DFT results

HgZn3S4 (space group R3m) | r2SCAN (remark: without LO-TO splitting) | highest phonon wavenumber at q = 0 (without LO–TO splitting): 340 cm⁻¹
Ba$_2$Sr$_2$InGa$_3$Al$_4$ (space group I4mm, tetragonal) | r2SCAN (remark: without LO-TO splitting) | highest phonon wavenumber at q = 0 (without LO–TO splitting): 266 cm⁻¹
AsSbOS$_2$ (space group P4/nmm, tetragonal) | rVV10 (remark: without LO-TO splitting) | highest phonon wavenumber at q = 0 (without LO–TO splitting): 447 cm⁻¹
Xe (space group P63/mmc), at 4.5 GPa | SevenNet-l3i5+D3(BJ) (machine-learned potential) (remark: without LO-TO splitting) | highest phonon wavenumber at q = 0 (without LO–TO splitting): 83 cm⁻¹
Mg$_2$CdZnS$_4$ (space group P$\bar{4}$2m, tetragonal) | r2SCAN+D3(BJ)-ATM (remark: without LO-TO splitting) | highest phonon wavenumber at q = 0 (without LO–TO splitting): 356 cm⁻¹
ZnGa$_2$SiAs$_4$ (space group I$\bar{4}$2m, tetragonal), (100)-plane biaxial strain: -1% | r2SCAN (remark: without LO-TO splitting) | highest phonon wavenumber at q = 0 (without LO–TO splitting): 391 cm⁻¹
TiFeNiSi$_2$ (space group I$\bar{4}$m2, tetragonal) | MACE-MPA-0 (machine-learned potential) (remark: without LO-TO splitting) | highest phonon wavenumber at q = 0 (without LO–TO splitting): 493 cm⁻¹
Mg$_2$Sc$_2$S$_2$Se$_3$ (space group P$\bar{3}$m1, trigonal), lattice fixed to that of Mg$_2$Ga$_2$S$_2$Se$_3$ | rVV10 (remark: without LO-TO splitting) | highest phonon wavenumber at q = 0 (without LO–TO splitting): 472 cm⁻¹